Computed values

Formula, System, Method, Remark, "Passivation reaction energy (negative = exothermic) with N2 and H2 molecules as reservoirs, EF at mid-gap of Si [eV]", "Energy change on passivation by NH3, giving off 1/2 H2, with the Fermi level at the centre of the silicon band gap (negative if energy is released) [eV]"
a Si dangling bond (backed by two N and one O) with added NH2 near the interface of Si2N2O on Si(001), 3.4 Å into the amorphous Si2N2O from interface 2, HISS, "one site in one model; the site was built around H, so may be tight; a lower structure may be missing; the passivant also bonds to other atoms; not checked against measurements", -0.94, 0.29